Crystal & Symmetry & Theory & Remark & Enthalpy of mixing ΔH_mix from the I4/mmm end members HfGa3 and HfAl3 [meV atom⁻¹] \\
\hline
Hf2AlGa5 & Cmmm & hybrid DFT (HSE06) & doubtful: it includes the strain energy of another functional's geometry & 17.63 \\